With B2GP-PLYP-D3(BJ)//ωB97X-D3(BJ), we obtain for the gas-phase dissociation iBu → iPr + CH2 (parent molecule: isobutyl radical) (remark: not checked against measurements) a bond dissociation energy at 0 K of 4.02 eV. Calculations on the gas-phase dissociation MoOCl(NEtMe) → MoOCl + NEtMe with PBE0-D3(BJ)//ωB97X-D3(BJ) (remark: not checked against measurements; a ground state's spin is unsure) yield a bond dissociation energy at 0 K of 3.30 eV. Calculations on O atom loss from gaseous YOF to form YF with PBE0-D3(BJ)//ωB97X-D3(BJ) (remark: not checked against measurements) yield a bond dissociation energy at 0 K of 6.23 eV. Calculations on H atom loss from gaseous NbH₄ to form NbH₃ with CCSD(T)//ωB97X-D3(BJ) (remark: not checked against measurements; a structure keeps a stray imaginary mode) yield a bond dissociation energy at 0 K of 2.79 eV. With r²SCAN-D4//ωB97X-D3(BJ), we obtain for the gas-phase dissociation Rh(MeCp)(C2H4) → Rh(MeCp) + C2H4 (remark: not checked against measurements) a bond dissociation energy at 0 K of 2.17 eV. With r²SCAN-D4//ωB97X-D3(BJ), we obtain for the gas-phase dissociation In(CH2SiMe3)Cl2 → InCl2 + CH2SiMe3 (remark: not checked against measurements) a bond dissociation energy at 0 K of 2.50 eV. Calculations on vapor-phase MoCl(NH₂) splitting into neutral MoCl and NH₂ fragments with CCSD(T)//ωB97X-D3(BJ) (remark: not checked against measurements) yield a bond dissociation energy at 0 K of 3.45 eV. Calculations on vapor-phase Rh(OAc)₃ splitting into neutral Rh(OAc)₂ and OAc fragments with PBE0-D3(BJ)//ωB97X-D3(BJ) (remark: not checked against measurements) yield a bond dissociation energy at 0 K of 2.85 eV. With ωB97M-V//ωB97X-D3(BJ), we obtain for Br atom loss from gaseous NbBr₅ to form NbBr₄ (remark: not checked against measurements; far from the other functionals) a bond dissociation energy at 0 K of 1.88 eV. With B2GP-PLYP-D3(BJ)//ωB97X-D3(BJ), we obtain for the gas-phase dissociation GeMe2Br2 → GeMe2Br + Br (remark: not checked against measurements) a bond dissociation energy at 0 K of 3.64 eV. With PBE0-D3(BJ)//ωB97X-D3(BJ), we obtain for the gas-phase dissociation In(MeCp) → In + MeCp (remark: not checked against measurements) a bond dissociation energy at 0 K of 2.99 eV. With B2GP-PLYP-D3(BJ)//ωB97X-D3(BJ), we obtain for the gas-phase dissociation WI3 → WI2 + I (remark: not checked against measurements) a bond dissociation energy at 0 K of 3.30 eV. Calculations on the gas-phase dissociation InMe3(C2H4) → InMe3 + C2H4 with CCSD(T)//ωB97X-D3(BJ) (remark: not checked against measurements) yield a bond dissociation energy at 0 K of 0.27 eV. Calculations on the gas-phase dissociation SiH3(OtBu) → SiH3 + OtBu with CCSD(T)//ωB97X-D3(BJ) (remark: not checked against measurements) yield a bond dissociation energy at 0 K of 4.79 eV. Calculations on the gas-phase dissociation OsI2 → OsI + I with r²SCAN-D4//ωB97X-D3(BJ) (remark: not checked against measurements; includes a large, rough spin-orbit shift; an electronic state is unsure) yield a bond dissociation energy at 0 K of 3.00 eV. Calculations on the gas-phase dissociation La(iPr-fmd)2 → La(iPr-fmd) + iPr-fmd (iPr-fmd: N,N'-diisopropylformamidinato) with r²SCAN-D4//ωB97X-D3(BJ) (remark: not checked against measurements; a ground state's spin is unsure) yield a bond dissociation energy at 0 K of 4.83 eV. With ωB97M-V//ωB97X-D3(BJ), we obtain for the gas-phase dissociation ZnEt(NCO) → ZnEt + NCO (remark: not checked against measurements) a bond dissociation energy at 0 K of 4.55 eV. With B2GP-PLYP-D3(BJ)//ωB97X-D3(BJ), we obtain for vapor-phase CHF₂CF₂CHF₂ splitting into neutral CHF₂CF₂ and CHF₂ fragments (parent molecule: 1,1,2,2,3,3-hexafluoropropane) (remark: not checked against measurements) a bond dissociation energy at 0 K of 3.83 eV. With ωB97M-V//ωB97X-D3(BJ), we obtain for the gas-phase dissociation GeMe2(iPr) → GeMe2 + iPr (remark: not checked against measurements; a structure keeps a stray imaginary mode) a bond dissociation energy at 0 K of 1.70 eV. Calculations on the gas-phase dissociation TeO(OH) → TeO + OH with B2GP-PLYP-D3(BJ)//ωB97X-D3(BJ) (remark: not checked against measurements) yield a bond dissociation energy at 0 K of 2.65 eV. Calculations on the gas-phase dissociation Mo(C2H4) → Mo + C2H4 with ωB97M-V//ωB97X-D3(BJ) (remark: not checked against measurements) yield a bond dissociation energy at 0 K of 0.71 eV. Calculations on the gas-phase dissociation SiF3(NCO) → SiF2(NCO) + F with B2GP-PLYP-D3(BJ)//ωB97X-D3(BJ) (remark: not checked against measurements) yield a bond dissociation energy at 0 K of 6.94 eV. With B2GP-PLYP-D3(BJ)//ωB97X-D3(BJ), we obtain for the gas-phase dissociation GeCl3(NMe2) → GeCl3 + NMe2 (remark: not checked against measurements) a bond dissociation energy at 0 K of 3.15 eV. Calculations on the gas-phase dissociation ZnF(acac) → Zn(acac) + F (acac: acetylacetonato) with r²SCAN-D4//ωB97X-D3(BJ) (remark: not checked against measurements) yield a bond dissociation energy at 0 K of 5.25 eV. With PBE0-D3(BJ)//ωB97X-D3(BJ), we obtain for O atom loss from gaseous ZrOBr to form ZrBr (remark: not checked against measurements; a ground state's spin is unsure) a bond dissociation energy at 0 K of 7.63 eV. With ωB97M-V//ωB97X-D3(BJ), we obtain for WCl → W + Cl (gas phase) (remark: not checked against measurements; a ground state's spin is unsure) a bond dissociation energy at 0 K of 4.28 eV. With B2GP-PLYP-D3(BJ)//ωB97X-D3(BJ), we obtain for the gas-phase dissociation SnEt2Cl → SnEtCl + C2H5 (remark: not checked against measurements) a bond dissociation energy at 0 K of 1.18 eV. With B2GP-PLYP-D3(BJ)//ωB97X-D3(BJ), we obtain for the gas-phase dissociation ZnCl2(py) → ZnCl2 + pyridine (py: pyridine) (remark: not checked against measurements) a bond dissociation energy at 0 K of 1.16 eV. With ωB97M-V//ωB97X-D3(BJ), we obtain for the gas-phase dissociation SiH2(NEt2) → SiH(NEt2) + H (remark: not checked against measurements) a bond dissociation energy at 0 K of 2.03 eV. Calculations on the gas-phase dissociation tBuNH2 → tBu + NH2 (parent molecule: tert-butylamine) with B2GP-PLYP-D3(BJ)//ωB97X-D3(BJ) (remark: not checked against measurements) yield a bond dissociation energy at 0 K of 3.49 eV. With CCSD(T)//ωB97X-D3(BJ), we obtain for the gas-phase dissociation GeMe2Cl → GeMe2 + Cl (remark: not checked against measurements; a structure keeps a stray imaginary mode) a bond dissociation energy at 0 K of 3.09 eV. Calculations on vapor-phase Rh(CO)(NH₃) splitting into neutral Rh(NH₃) and CO fragments with PBE0-D3(BJ)//ωB97X-D3(BJ) (remark: not checked against measurements) yield a bond dissociation energy at 0 K of 2.77 eV.